Rb2KTmF6 (C2/m) by HSE06 (remark: 4f levels left out) → calculated bandgap 8.52 eV
TaNb2Ga2 (P4/mbm) by r2SCAN → avg. Bader vol. (Ta) 18.4 Å³, avg. Bader vol. (Nb) 15.8 Å³, avg. Bader vol. (Ga) 16.5 Å³